Simulation summary

* slab model of the orthorhombic Pca21 ZrO₂ (010) surface (free-standing, 6 cation layers), polar axis along c, 1 NH₃ adsorbed on each surface per 27 Å² cell: one-shot HSE06 on r²SCAN+rVV10 orbitals and geometries (remark: not checked against measurements; the bare film is only metastable) adsorption energy per NH₃ relative to the bare film (negative if favorable) -1.283 eV